Task: estimate the DFT (r2SCAN) result for CuLaP2S6 (monolayer, CuInP2S6-type) (polarization down, relaxed from polar initial positions) (remark: the same calculation in r2SCAN+rVV10 missed its lab check; another form is lower than the polar one).
Answer: height of the mobile cation above the layer's middle 1.332 Å

Task: estimate the DFT-LDA result for a CuInP2S6-type monolayer of AgGaP2Se6 (relaxed from a polar start) (remark: the same calculation in r2SCAN+rVV10 missed its lab check; it has no polar well).
Answer: height of the mobile cation above the layer's middle 0.001 Å